When Be-substituted ZnO in the layered hexagonal phase, kept flat, with Be at 8.33% cation-site occupancy (on a wurtzite-phase (0001) template at +2% epitaxial strain, single quasirandom Zn44Be4O48 supercell) is calculated with r²SCAN+rVV10, the effective coordination number of zinc is 3.6, the mean bond distance of Zn to its bonded neighbours is 1.932 Å, the effective coordination number of beryllium is 3.0, the mean bond distance of Be to its bonded neighbours is 1.575 Å, the effective coordination number of oxygen is 3.1 and the mean bond distance of O to its bonded neighbours is 1.858 Å.
We ran r²SCAN+rVV10 on sphalerite-structure ZnS:Mg (41.7 at.% of cations) (zero stress, one Zn28Mg20S48 special quasirandom structure (SQS)) and found that its effective coordination number of zinc is 4.0, its mean bond distance of Zn to its bonded neighbours is 2.339 Å, its effective coordination number of magnesium is 4.0, its mean bond distance of Mg to its bonded neighbours is 2.428 Å, its effective coordination number of sulfur is 4.0 and its mean bond distance of S to its bonded neighbours is 2.372 Å.
When rock salt ZnS with Ca on 33.3% of the cation sites (stress-free, one quasi-random Zn32Ca16S48 cell) is calculated with r²SCAN+rVV10, the effective coordination number of zinc is 4.6, the mean bond distance of Zn to its bonded neighbours is 2.463 Å, the effective coordination number of calcium is 5.8, the mean bond distance of Ca to its bonded neighbours is 2.778 Å, the effective coordination number of sulfur is 4.6 and the mean bond distance of S to its bonded neighbours is 2.536 Å.
When Be-substituted wurtzite Zn0.67Mg0.33O (4.17% cation-site substitution) (zero stress, one Zn30Mg16Be2O48 special quasirandom structure (SQS)) is calculated with r²SCAN+rVV10, the effective coordination number of zinc is 4.0, the mean bond distance of Zn to its bonded neighbours is 1.969 Å, the effective coordination number of magnesium is 4.0, the mean bond distance of Mg to its bonded neighbours is 1.959 Å, the effective coordination number of beryllium is 4.0 and the mean bond distance of Be to its bonded neighbours is 1.705 Å.
When wurtzite ZnO with Ga on 12.5% of the cation sites and compensating vacancies on 6.25% of the cation sites (stress-free, one quasi-random Zn39Ga6O48 cell) is calculated with r²SCAN+rVV10, the effective coordination number of zinc is 3.9, the mean bond distance of Zn to its bonded neighbours is 1.963 Å, the effective coordination number of gallium is 4.0, the mean bond distance of Ga to its bonded neighbours is 1.866 Å, the effective coordination number of oxygen is 3.7 and the mean bond distance of O to its bonded neighbours is 1.946 Å.
When Li-Ga co-doped h-BN-like ZnO (25% Li, 25% Ga of cation sites), constrained to be planar (zero stress, one Zn24Li12Ga12O48 special quasirandom structure (SQS)) is calculated with r²SCAN+rVV10, the effective coordination number of zinc is 4.3, the mean bond distance of Zn to its bonded neighbours is 2.010 Å, the effective coordination number of lithium is 4.2, the mean bond distance of Li to its bonded neighbours is 2.016 Å, the effective coordination number of gallium is 4.4 and the mean bond distance of Ga to its bonded neighbours is 1.906 Å.